With DFT-r2SCAN, we obtain for a LiBaP(10-11) slab in P-6m2, hexagonal a surface formation energy of 0.61 J m-2.
With DFT-r2SCAN, we obtain for an Ag3MgAu6Al2O6(10-1) slab in Cm, monoclinic a surface formation energy of 0.87 J m-2.
Calculations on the (10-12) surface of SrBe3O4 in P6322 with DFT-r2SCAN yield a surface formation energy of 1.39 J m-2.
With r2SCAN+rVV10, we obtain for a CdAl2SiP4(010) slab in Pmn2_1, orthorhombic a surface formation energy of 0.91 J m-2.
Calculations on the (31-1) surface of Ba8Ga3 in C2/m with r2SCAN+rVV10 yield a surface formation energy of 0.50 J m-2.
With DFT-r2SCAN, we obtain for a NbFeAs(100) slab in F-43m, cubic (non-spin-polarized) a surface formation energy of 2.66 J m-2.
With DFT-r2SCAN, we obtain for a Ti2Fe4AlSiH(011) slab in Pmmm, orthorhombic (non-spin-polarized) a surface formation energy of 3.00 J m-2.
Calculations on the (20-23) surface of δ′-NbN in P63/mmc with DFT-r2SCAN yield a surface formation energy of 2.66 J m-2.
Calculations on a La2SnO(22-1) slab in C2/c, monoclinic with DFT-r2SCAN yield a surface formation energy of 0.67 J m-2.
Calculations on a KBaPdTaO6(11-20) slab in R3m, rhombohedral with r2SCAN+rVV10 yield a surface formation energy of 1.38 J m-2.
Calculations on a Tl3NbS4(110) slab in I-43m, cubic with r2SCAN+rVV10 (remark: may be polar) yield a surface formation energy of 0.67 J m-2.
Calculations on a Tl2WO4(101) slab in P2_12_12_1, orthorhombic with r2SCAN+rVV10 yield a surface formation energy of 0.29 J m-2.